intermetallic Nb$_{3}$Mo$_{7}$ in C2/m, #12, (31$\bar{2}$) slab by r²SCAN (remark: on (31−2), with the saddle 1.42 eV below the gas) → E$_{a}$(N$_{2}$(g) dissociative adsorption, r2SCAN) 0.00 eV
intermetallic Fe$_{5}$GaAl$_{4}$ in P4/mmm, #123, (001) slab by r²SCAN (remark: on (001), next to Fe) → E$_{a}$(N$_{2}$(g) dissociative adsorption, r2SCAN) 2.43 eV, TS energy for N$_{2}$ bond scission calculated with the r2SCAN meta-GGA 2.431 eV
intermetallic Fe$_{6}$GaAl$_{5}$ in Cmmm, #65, (132) slab by r²SCAN (remark: on (132), next to Al and Fe) → E$_{a}$(N$_{2}$(g) dissociative adsorption, r2SCAN) 1.49 eV, DFT-r2SCAN reaction barrier for N$_{2}$ dissociation from the adsorbed molecular precursor 1.77 eV, TS energy for N$_{2}$ bond scission calculated with the r2SCAN meta-GGA 1.491 eV, r2SCAN energy of N$_{2}$ fragments coadsorbed on neighboring sites -0.01 eV
scandium copper silicide ScCu$_{2}$Si$_{2}$ in I4/mmm, #139, (103) slab by r²SCAN (remark: on (103), next to Sc and Si) → E$_{a}$(N$_{2}$(g) dissociative adsorption, r2SCAN) 0.92 eV, DFT-r2SCAN reaction barrier for N$_{2}$ dissociation from the adsorbed molecular precursor 1.29 eV, TS energy for N$_{2}$ bond scission calculated with the r2SCAN meta-GGA 0.918 eV
calcium iridium gallium germanide CaIr$_{2}$GaGe in I4mm, #107, (100) slab by r²SCAN (remark: on (100), next to Ca and Ir) → E$_{a}$(N$_{2}$(g) dissociative adsorption, r2SCAN) 0.86 eV, DFT-r2SCAN reaction barrier for N$_{2}$ dissociation from the adsorbed molecular precursor 1.76 eV, TS energy for N$_{2}$ bond scission calculated with the r2SCAN meta-GGA 0.863 eV, r2SCAN energy of N$_{2}$ fragments coadsorbed on neighboring sites 0.38 eV
holmium niobium silicide Ho$_{2}$Nb$_{3}$Si$_{4}$ in Pnma, #62, (010) slab by r²SCAN (remark: on (010), next to Ho, Nb and Si) → E$_{a}$(N$_{2}$(g) dissociative adsorption, r2SCAN) 0.09 eV, DFT-r2SCAN reaction barrier for N$_{2}$ dissociation from the adsorbed molecular precursor 1.13 eV, TS energy for N$_{2}$ bond scission calculated with the r2SCAN meta-GGA 0.094 eV, r2SCAN energy of N$_{2}$ fragments coadsorbed on neighboring sites -1.67 eV